Simulation summary

At the harmonic transition-state theory on optB88-vdW//rev-vdW-DF2 level, SiH2Cl* → SiH2* + Cl* on Ir(111) (remark: the same calculation in rev-vdW-DF2 missed its lab check on barriers; further bonds break past the saddle) shows a 200 °C forward rate constant, log10(k/s⁻¹) of 8.6, a 300 °C forward rate constant, log10(k/s⁻¹) of 9.3, a 400 °C forward rate constant, log10(k/s⁻¹) of 9.8 and a log10(k_rev/s⁻¹) at 300 °C, per site at unit coverages of 7.8. At the r²SCAN level, Zr at the Σ17 (530)[001] symmetric tilt grain boundary in bcc Mo (one solute atom per 0.87 nm²) (remark: not checked against measurements) shows a surface binding energy of the solute relative to a substitutional site in bulk Mo, negative for binding, at the most stable site on either fracture surface of -1.27 eV.